Calculated properties

Al8PAs5Sb2 in Pm, neutral As-on-Al antisite (site 2 of 8), 48-atom cell by DFT-r2SCAN → average outward breathing displacement of the defect's nearest neighbours 0.147 Å, maximum atomic displacement in the host lattice 0.230 Å
A15 GeMo3, point defect v(Mo)×, 32-atom simulation cell by DFT-PBEsol → average outward breathing displacement of the defect's nearest neighbours -0.040 Å, maximum atomic displacement in the host lattice 0.114 Å
SrPt4B in P6/mmm, neutral Pt vacancy (6-fold site), 36-atom cell by DFT-r2SCAN → average outward breathing displacement of the defect's nearest neighbours -0.003 Å, maximum atomic displacement in the host lattice 0.109 Å
CoHfIrSc in F-43m, point defect Co(Sc)×, 32-atom simulation cell by DFT-r2SCAN → average outward breathing displacement of the defect's nearest neighbours -0.014 Å, maximum atomic displacement in the host lattice 0.074 Å